DFT results

a single B adatom on Rh(100) by r2SCAN+rVV10 (remark: this method missed its lab check on barriers; the saddle lies beneath the surface; the program warned about an electronic state) -> E_a for hopping along the fast-diffusion direction 1.344 eV
Al/Cu(111) (single adatom, 3% biaxial compression) by DFT-PBEsol (remark: not checked against measurements) -> E_a for hopping along the fast-diffusion direction 0.041 eV
single Mo adatom on a single pseudomorphic layer of Ru on Pt(111) by DFT-PBEsol (remark: not checked against measurements; the added element's arrangement is assumed) -> E_a for hopping along the fast-diffusion direction 0.402 eV, surface exchange barrier 0.949 eV
a single Sb adatom on bare NiAl(110) by rev-vdW-DF2 (remark: the same calculation in r2SCAN+rVV10 missed its lab check on barriers) -> E_a for hopping along the fast-diffusion direction 0.486 eV, adatom migration barrier for hopping in the second most favourable direction 0.565 eV
a single Zr adatom on Ta(110) by DFT-PBEsol (remark: the same calculation in r2SCAN+rVV10 missed its lab check on barriers) -> E_a for hopping along the fast-diffusion direction 0.273 eV
a single Au adatom on Mo(110) under 1.5% of biaxial tension by DFT-PBEsol (remark: not checked against measurements) -> E_a for hopping along the fast-diffusion direction 0.238 eV
single Pd atom adsorbed on monolayer 1T-HfS2 by HSE06//r2SCAN+rVV10 (remark: the same calculation in r2SCAN+rVV10 missed its lab check on barriers) -> E_a for hopping along the fast-diffusion direction 0.591 eV
isolated Fe adatom on single-layer MoSe2 by DFT-PBEsol (remark: the same calculation in r2SCAN+rVV10 missed its lab check on barriers) -> E_a for hopping along the fast-diffusion direction 0.933 eV
one Ni adatom on strained Ru(0001) (ε_xx = ε_yy = +1.5%) by r2SCAN+rVV10 (remark: not checked against measurements) -> E_a for hopping along the fast-diffusion direction 0.305 eV
isolated V adatom on the bare InP(110) surface by rev-vdW-DF2 (remark: the same calculation in r2SCAN+rVV10 missed its lab check on barriers; the adatom is metastable, as it's lower once it enters or rearranges the surface; it may sink or react before it hops; it lies within the top layers, so is no ordinary adatom; functionals disagree on its spin) -> E_a for hopping along the fast-diffusion direction 1.477 eV
one Ta adatom on strained Ni(111) (ε_xx = ε_yy = +1.5%) by RPBE (remark: not checked against measurements) -> E_a for hopping along the fast-diffusion direction 0.121 eV
H/Ir(110) (single adatom) by RPBE (remark: the same calculation in r2SCAN+rVV10 missed its lab check on barriers) -> E_a for hopping along the fast-diffusion direction 0.122 eV, adatom migration barrier for hopping in the second most favourable direction 0.415 eV